First-principles data

wz-AlN:Mg,Hf with 4.17% Mg and 4.17% Hf as percentages of all cation sites, 0 GPa, Al44Mg2Hf2N48 quasirandom supercell, single configuration by DFT-LDA → static k value perpendicular to the c-axis at fixed strain 8.32, static dielectric constant along c at fixed strain 10.18
wz-Al0.75Sc0.25N:Ca,Zr with 4.17% Ca and 4.17% Zr as percentages of all cation sites, 0 GPa, Al32Sc12Zr2Ca2N48 quasirandom supercell, single configuration by DFT (PBEsol) → static k value perpendicular to the c-axis at fixed strain 10.19, static dielectric constant along c at fixed strain 14.02
Ca-substituted wurtzite ZnO (41.7% cation-site substitution), 0 GPa, Zn28Ca20O48 quasirandom supercell, single configuration by HSE06 hybrid DFT (remark: not checked against measurements) → static k value perpendicular to the c-axis at fixed strain 8.20, static dielectric constant along c at fixed strain 10.60
wz-AlN:Mg,W with 25% Mg and 8.33% W as percentages of all cation sites, 0 GPa, Al32Mg12W4N48 quasirandom supercell, single configuration by DFT (PBEsol) (remark: the gap is narrow, which makes responses unsure) → static k value perpendicular to the c-axis at fixed strain 10.25, static dielectric constant along c at fixed strain 12.50
wz-AlN:Li,Ti with 8.33% Li and 16.7% Ti as percentages of all cation sites, 0 GPa, Al36Ti8Li4N48 quasirandom supercell, single configuration by HSE06 hybrid DFT → static k value perpendicular to the c-axis at fixed strain 9.31, static dielectric constant along c at fixed strain 11.48
Fe-substituted wurtzite AlN (4.17% cation-site substitution), 0 GPa, Al46Fe2N48 quasirandom supercell, single configuration by r2SCAN+rVV10 → static k value perpendicular to the c-axis at fixed strain 8.01, static dielectric constant along c at fixed strain 9.45
La-substituted wurtzite Al0.83Sc0.17N (4.17% cation-site substitution), 0 GPa, Al38Sc8La2N48 quasirandom supercell, single configuration by r2SCAN+rVV10 → static k value perpendicular to the c-axis at fixed strain 9.51, static dielectric constant along c at fixed strain 11.73
wurtzite GaN with B on 16.7% of the cation sites, (0001) film at +2% biaxial strain, one quasi-random Ga40B8N48 cell by r2SCAN meta-GGA (remark: not checked against measurements) → static k value perpendicular to the c-axis at fixed strain 10.79, static dielectric constant along c at fixed strain 11.12
wurtzite GaN with Ca on 8.33% of the cation sites and Hf on 8.33% of the cation sites, (0001) film at +2% biaxial strain, one quasi-random Ga40Ca4Hf4N48 cell by DFT-LDA (remark: not checked against measurements) → static k value perpendicular to the c-axis at fixed strain 11.16, static dielectric constant along c at fixed strain 13.18
wurtzite ZnO with Na on 16.7% of the cation sites and Al on 16.7% of the cation sites, stress-free, one quasi-random Zn32Na8Al8O48 cell by HSE06 hybrid DFT (remark: not checked against measurements) → static k value perpendicular to the c-axis at fixed strain 8.10, static dielectric constant along c at fixed strain 8.99
(C, O)-codoped wurtzite AlN (2.08% and 2.08% of anion sites, respectively), Al48CN46O cell at its equilibrium lattice parameters by r2SCAN+rVV10 → static k value perpendicular to the c-axis at fixed strain 7.75, static dielectric constant along c at fixed strain 9.65
Sc-doped wurtzite AlN with Sc on 41.7% of cation sites, confined to alternate (0001) planes, Al28Sc20N48 cell at its equilibrium lattice parameters by DFT (PBEsol) → static k value perpendicular to the c-axis at fixed strain 10.64, static dielectric constant along c at fixed strain 12.94